Calculated properties

Crystal  System  Functional  Remark  Transition level above valence band of Si0.5Ge0.5 (+2/+1) [eV]  Transition level above valence band of Si0.5Ge0.5 (+2/0) [eV]  Transition level above valence band of Si0.5Ge0.5 (+1/0) [eV]
O vacancy with added 2 H near the interface of SiO2 on relaxed Si0.5Ge0.5(001)  within non-crystalline SiO2, 0.0 Å from interface no. 1  DFT (r2SCAN)  one site in one model; one charge is only metastable; the passivant doesn't stay bonded at the defect; the same calculation in HSE06 missed its lab check  -0.22  -1.73  -3.24